Simulation summary

We ran r²SCAN+rVV10 on a HfBa2Te2Se2(201) slab [Pbam] and found that its ionization energy is 4.46 eV. We ran r²SCAN on SnAlSbO6 [P312] (temperature: 300) and found that its phonon thermal conductivity along the c axis at 300 K from r2SCAN Boltzmann transport calculations is 29.40 W/(m·K).